First-principles data

| Formula | Space group | Method | Magnetocrystalline anisotropy (positive for an easy axis) [meV/atom] | Magnetocrystalline anisotropy per volume (positive for an easy axis) [MJ/m³] |
|---|---|---|---|---|
| Y2FeAl6 intermetallic | Fm-3m, #225 | DFT (PBEsol) | 0.000 | 0.000 |